DFT (r2SCAN) gives a Zn atom (bonded to 4 O; 3.67 Å from the defect) at an O vacancy holding one H (charge -1; as H on metal; the missing O was bonded to 3 In; nearest metals In at 1.5 Å, In at 2.2 Å, Ga at 2.5 Å, In at 2.7 Å and In at 3.5 Å) in amorphous indium gallium zinc oxide with an atomic ratio of In:Ga:Zn = 3:1:2 (remark: such values missed their lab check; a learned potential made the glass; it may ionize in a larger cell; metals trap two of the electrons, and in HSE06 such forms are almost never as stable as charge +1; includes a lasting rearrangement of the glass) a QCC C_Q for Zn-67 of -12.5 MHz and an EFG asymmetry parameter η of 0.87.